First-principles data

- GaBP2 (space group P-4m2): DFT (LDA) elastic constant C44 104.4 GPa, Poisson's ratio (Hill) 0.212, Vickers hardness predicted by an empirical model 13.16 GPa, isotropic aggregate V_P 7.862 km/s, transverse acoustic velocity v_T in polycrystalline form 4.755 km/s, Debye temperature from elastic constants 629.8 K
- Tl5Bi3 (space group I4/mcm), +1.5% uniaxial deformation along [100], cell otherwise fixed: DFT (LDA) mean nearest-neighbour distance 3.249 angstrom, shortest Tl–neighbor distance in the first coordination shell 3.189 angstrom, largest Tl–ligand distance in the first coordination shell 3.893 angstrom
- Tl2ClI (space group R-3m), in the K2ClI lattice: DFT (LDA) (remark: without LO-TO splitting) highest-frequency Γ mode without LO–TO splitting 124 cm⁻¹
- HfSSe (space group P3m1), -3.6% biaxial strain in (0001), no Poisson relaxation: PBE+D3(BJ) (remark: without LO-TO splitting) highest-frequency Γ mode without LO–TO splitting 328 cm⁻¹
- TiWS2Se2, sheet: DFT-PBE work function φ 5.78 eV
- Na4CuPdF8 (space group P-1), (001) in-plane biaxial strain of +1.2%: DFT-PBEsol maximum site-projected spin moment 0.694 Bohr magnetons, E_strained − E_unstrained 0.696 meV per atom, ⟨σ_∥⟩ (tension positive) 0.693 GPa
- ScAl2N3 (space group P3m1): PBE0 calculated band gap E_g 4.94 eV
- Ti2NbN3 (space group P-3m1), -1.5% biaxial strain in (0001), no Poisson relaxation: revTPSS calculated band gap E_g 0.00 eV
- Sr2OCl2 (space group Cmmm), in the Sr2OBr2 lattice: DFT (r2SCAN) m_e* 0.45 m₀
- MnCo6Pt (space group P4/mmm), +1.5% biaxial strain in the (100) plane: DFT-PBE net spin moment 1.43 μB/atom
- CsCl-type CoFe: r²SCAN+rVV10 net spin moment 2.40 μB/atom; vs experiment: saturation moment per atom 2.35 μB (CsCl type (B2), atomically ordered)
- TaNbC2 (space group C2/m), on the lattice of TaNbN2: DFT (LDA) N(E) within ~0.2 eV of E_F 0.327 states/eV per atom